| compound | space group | case | theory | remark | result |
|---|---|---|---|---|---|
| zircon-type hafnium orthosilicate | - | B_{Si}–Si_{Hf} complex, charge 0, spin 1/2, about C1 symmetry, nucleus: O with 1 Si at 1.68 Å and 1 Hf at 2.49 Å, with the most spin | PBEsol on HSE06 geometries | a lower, rearranged state exists | ¹⁷O hyperfine coupling (A_xx + A_yy + A_zz)/3 -39.0 MHz; anisotropic ¹⁷O hyperfine coupling constant b (A∥ = a + 2b) -97.3 MHz; Voronoi spin population of the atom 0.619 electrons |
| β-ZrF4 (-111) facet | - | reaction Zr* + 4 F* + 3 Ga(NMe2)3(g) → Zr vacancy + ZrF(NMe2)3(g) + 3 GaF(NMe2)2(g) at a top Zr atom (originally bonded to 6 F), 1.80 nm² surface cell | ωB97M-V//r2SCAN+rVV10 | r2SCAN+rVV10 missed its lab check on which materials etch | energy of the overall reaction per atom removed 4.23 eV |
| gas-phase dissociation SbCl3(OMe2)⁻ (in loosely held pieces) → SbCl2(OMe2)⁻ (as loosely held pieces) + Cl | - | - | ωB97M-V//ωB97X-D3(BJ) | not checked against measurements; a ground state's spin is unsure | dissociation energy at 0 K 3.26 eV |
| aqueous cleavage of the Si-N bond of Si(OSiH3)3-NHSiH3 (a cluster model of silicon oxynitride) by HO2⁻ (keeping its O-O bond) | - | extra explicit waters: 3, etchant: 1 M, mechanism: associative | LC-ωPBE-D3(BJ)/SMD//B3LYP-D4 | this method missed its lab check; in ωB97M-V/SMD it lies below a neighboring minimum, so is no barrier from that side | free energy of the hydrogen-transfer transition state TS2 with respect to the isolated reactants at 25 °C 27.8 kJ mol⁻¹; G_rel of the 3rd TS (Si-N bond-breaking step, T = 25 °C, zero at isolated reactants) 35.8 kJ mol⁻¹ |
| an O vacancy in amorphous In-Sn-Zn oxide (In:Sn:Zn = 1:1:1) | - | mean over sites, Fermi level at the conduction band minimum, against ½O2 | DFT (r2SCAN) | a learned potential made the glass; not checked against measurements | charged-state formation energy (q = +2) 2.31 eV |
| amorphous HfOF2 | - | reaction Hf(NH3)2* + 4 F* → Hf vacancy + HfF4(NH3)2(g) at a top Hf atom (originally bonded to 6 F), 1.39 nm² cell | RPBE//r2SCAN+rVV10 | not checked against measurements; a state may be metastable; one site of one small amorphous model | desorption energy of the volatile etch product 0.77 eV |
| GaAs (F-43m) with Sc on 3.12% of the Ga sites (6.9×10²⁰ cm⁻³) | - | periodic array of neutral dopants, at the undoped r2SCAN lattice, no spin-orbit coupling | LAK on r2SCAN geometries | the same calculation in HSE06 missed its lab check | calculated doping-induced band gap change between the host-like band edges 0.104 eV |
| amorphous ternary oxide containing indium and gallium in a mole ratio of 1 to 5 | - | O atom (bonded to 3 Ga at 1.83 to 2.12 Å), defect-free, melt-quenched sample 3 | LAK on r2SCAN geometries | such values missed their lab check; a learned potential made the glass | C_Q(¹⁷O) 4.45 MHz |
| dangling bond of O3≡Ge• type near the Ge(111)/GeO2 interface | - | 5.9 angstroms inside the GeO2 (amorphous) from interface 2 | hybrid DFT (HSE06) | one site in one model; shallow levels aren't counted; its depth differs with its charge | ground-state charge state in the p-type limit (E_F at the Ge VBM) 1 e; stable charge state with the Fermi level at the conduction band minimum of Ge -1 e |
| amorphous In-Ga-Zn oxide (In:Ga:Zn = 10:1:1) | - | O atom (bonded to 3 In and 1 Ga; 2.75 Å from the defect) at interstitial H (charge -1; as a hydroxyl; nearest metals Ga at 2.5 Å, In at 2.7 Å, In at 2.9 Å, In at 2.9 Å and In at 2.9 Å) | HSE06 on r2SCAN geometries | such values missed their lab check; a learned potential made the glass; metals trap two of the electrons, and in HSE06 such forms are almost never as stable as charge +1; the sign means little, as η is near 1 | C_Q(¹⁷O) -2.58 MHz |
| bare Ge(100), with buckled dimers (p(2×2)) | - | one impact of a neutral 25 eV Ar atom, incident along the normal, on a line that passes 1.00 Å from Ge 1.6 Å below the top and 1.57 Å from Ge 3.0 Å below the top, slab at 0 K | r2SCAN+rVV10 on r2SCAN geometries | not checked against measurements; not converged with the k-mesh; one trajectory, not a mean | net energy change of the relaxed slab plus any departed species at rest, relative to the pristine slab and the free projectile 4.62 eV |
| vanadium aluminum carbide | No. 194 | point defect Cd_{V} | RPBE on r2SCAN geometries | not checked against measurements | heat of solution of cadmium (references: bulk Cd and bulk V) 3.91 eV |
| cation–anion codoped Pca2₁ ZrO2 (V on 3.12% of cation sites, N on 1.56% of anion sites) | - | stress-free, one Zr31VO63N SQS, monodomain, 1 = long axis, 3 = polarization direction with fluorite as the nonpolar reference | hybrid DFT (HSE06) | not checked against measurements | e31 -2.34 C/m2; e32 -1.91 C/m2; e15 -0.43 C/m2; e24 0.64 C/m2 |
| titanium diffusion along the CSL heterointerface of Cu(111) and Ru(0001) | - | 13:12 coincidence cell, rotation angle 16.1°, Ru strained by -2.7% and -2.7% | DFT (r2SCAN) | this method missed its lab check; an idealized interface | migration energy of the Ti–vacancy pair on Cu sites along [-101] 0.82 eV; migration energy of the Ti–vacancy pair on Cu sites along [1-21] 0.82 eV |
| amorphous ternary oxide containing gallium and zinc in a mole ratio of 1 to 2 | - | 11 non-hydroxyl O atoms (those within 4 Å of the defect) at interstitial H (charge -1; as a hydroxyl; nearest metals Ga at 2.5 Å, Zn at 2.6 Å, Zn at 2.7 Å, Zn at 2.8 Å and Ga at 2.8 Å) | DFT (r2SCAN) | not checked against measurements; a learned potential made the glass; metals trap two of the electrons, and in HSE06 such forms are almost never as stable as charge +1; without the cell's charged background, about 0.2 eV higher per unit of positive charge | average initial-state O 1s BE shift vs. the same atoms in the defect-free cell -0.03 eV |
| GaAlAs2 (P-4m2) with Cd on 12.5% of the Al sites (1.4×10²¹ cm⁻³) | - | ordered alloy, periodic array of neutral dopants, at the undoped r2SCAN lattice, no spin-orbit coupling | DFT (r2SCAN) | not checked against measurements | impurity scattering potential for holes (rms matrix element times cell volume) at q = 0.78 Å⁻¹ and 0.23 eV from the valence band edge 110 eV Å³ |